Calculated properties

| formula | method | remark | result |
|---|---|---|---|
| CaPtO₃(011) (Cmcm) covered by TiN(100) (Fm-3m) | r2SCAN+rVV10 | this method failed a lab check: work of separation | work of separation (WoS) 2.86 J m⁻² |
| NdSb(100) (Fm-3m) covered by Al(100) (Fm-3m) | r2SCAN+rVV10 | - | work of separation (WoS) 1.10 J m⁻²; shortest nearest-neighbor distance across the interface 2.83 Å; work function difference (film minus the substrate) 0.365 eV |
| GaAs(111)B (F-43m) covered by AlP(111)A (F-43m), fit 3 | r2SCAN+rVV10 | - | work of separation (WoS) 2.41 J m⁻²; shortest nearest-neighbor distance across the interface 2.42 Å; interface dipole potential -0.576 eV |
| Mo₃V in contact with a-ZrO₂ | r2SCAN meta-GGA | a learned potential made the glass; this method failed a lab check: effective work function on HfO₂ | effective workfunction Φ_eff 3.95 eV |